PBEsol gives a V_Sc (q = 0) center (13-fold site) in Sc6NiGa2 (#189) (27-atom supercell, referenced to the pure elements) a defect formation energy of 2.2 eV.
HSE06 predicts that a Zr_Ba (q = 0) center in Ba2YZrO6 (#12) (30-atom supercell, referenced to the pure elements) (remark: doubtful: it includes the strain energy of another functional's geometry) has a defect formation energy of -6.1 eV.
PBEsol predicts that a H_i (q = 0) center in Ta2O5 (tantala) (#63) (oxygen-rich, 42 atoms/cell) has a defect formation energy of 0.1 eV.
PBEsol predicts that a V_Sb (q = 0) center in ordered GaAs0.6Sb0.4 (#8) (30-atom supercell, referenced to the pure elements) (remark: doubtful) has a defect formation energy of 2.6 eV.
LDA gives a F_i (q = 0) center in ordered HgS0.5Te0.5 (#122) (32-atom supercell, referenced to the pure elements) (remark: doubtful: it includes the strain energy of another functional's geometry) a defect formation energy of -1.3 eV.
HSE06 gives a V_Ni (q = 0) center in PdNiCuIn2 (#156) (30-atom supercell, referenced to the pure elements) (remark: doubtful: it includes the strain energy of another functional's geometry) a defect formation energy of 0.1 eV.
LDA predicts that a V_N (q = 0) center (next to 6 Mo) in Ti2Mo6CN3 (#5) (36-atom supercell, referenced to the pure elements) (remark: doubtful: it includes the strain energy of another functional's geometry) has a defect formation energy of 3.0 eV.
OFR2 gives a V_Ta (q = 0) center (next to 2 Mo and 6 W) in Ta6W5Mo (#71) (24-atom supercell, referenced to the pure elements) (remark: doubtful: it includes the strain energy of another functional's geometry) a defect formation energy of 5.0 eV.
HSE06 predicts that a Fe_Al (q = 0) center (12-fold site) in ZrFe4Al8 (#139) (26-atom supercell, referenced to the pure elements) (remark: doubtful: it includes the strain energy of another functional's geometry) has a defect formation energy of -0.1 eV.
r2SCAN predicts that a neutral P vacancy (site 1 of 3) in Hf2Co12P7 (P-6) (42-atom cell, from the pure elements) has a defect formation energy of 2.8 eV.
SevenNet-0 (machine-learned potential) gives a V_La (q = 0) center (site 1 of 4) in CaLa9Y2 (#123) (24-atom supercell, referenced to the pure elements) a defect formation energy of 0.5 eV.
r2SCAN-L gives a Ta_Mo (q = 0) center (site 3 of 3) in TaWMo6 (#123) (32-atom supercell, referenced to the pure elements) (remark: doubtful: it includes the strain energy of another functional's geometry) a defect formation energy of -0.2 eV.
PBEsol gives a neutral Hf vacancy in Hf2TiPt9 (P4/mmm) (48-atom cell, from the pure elements) (remark: doubtful) a defect formation energy of 3.9 eV.
HSE06 predicts that a V_Ba (q = 0) center (next to 8 Ba, 5 Ga and 2 Ge) in Ba4Ga3Ge (#25) (32-atom supercell, referenced to the pure elements) (remark: doubtful: it includes the strain energy of another functional's geometry) has a defect formation energy of 1.9 eV.
HSE06 predicts that a Ge_Al (q = 0) center (11-fold site) in PdAl6Ge2 (#157) (27-atom supercell, referenced to the pure elements) (remark: doubtful: it includes the strain energy of another functional's geometry) has a defect formation energy of 0.6 eV.
PBEsol predicts that a neutral Te-on-Pb antisite (site 2 of 4) in Pb7SeTe6 (I4/mmm) (28-atom cell, from the pure elements) (remark: doubtful) has a defect formation energy of 1.3 eV.
MS-B86bl predicts that a neutral Ga vacancy (site 6 of 8) in Ga8As3Sb5 (P1) (32-atom cell, from the pure elements) (remark: doubtful: it includes the strain energy of another functional's geometry) has a defect formation energy of 2.3 eV.
HSE06 predicts that a neutral Se-on-Nb antisite in Na3NbS2Se2 (Fmm2) (32-atom cell, from the pure elements) has a defect formation energy of 4.6 eV.
rev-vdW-DF2 gives a neutral Ti vacancy (site 2 of 2) in Ti3NbGe8 (C222) (24-atom cell, from the pure elements) (remark: doubtful: it includes the strain energy of another functional's geometry) a defect formation energy of 2.8 eV.
optB88-vdW predicts that a Se_Te (q = 0) center in Pt3S2Se2Te2 (#12) (27-atom supercell, referenced to the pure elements) (remark: doubtful: it includes the strain energy of another functional's geometry) has a defect formation energy of -0.3 eV.
rMS-RPBEl predicts that an Al_Ta (q = 0) center in Hf4Ta2Al3C3 (#15) (24-atom supercell, referenced to the pure elements) (remark: doubtful: it includes the strain energy of another functional's geometry) has a defect formation energy of 1.8 eV.
HSE06 predicts that a neutral Ni vacancy in Ca3Ni4Sn4 (I-43m) (33-atom cell, from the pure elements) (remark: doubtful: it includes the strain energy of another functional's geometry) has a defect formation energy of 1.1 eV.
SevenNet-0 (machine-learned potential) predicts that a neutral Sc vacancy (site 1 of 4) in Sc9HfAl2 (P4/mmm) (24-atom cell, from the pure elements) has a defect formation energy of 1.6 eV.
MACE-MPA-0 (machine-learned potential) predicts that a neutral N vacancy in Ca9Bi3N2 (P-3m1) (28-atom cell, from the pure elements) has a defect formation energy of 3.5 eV.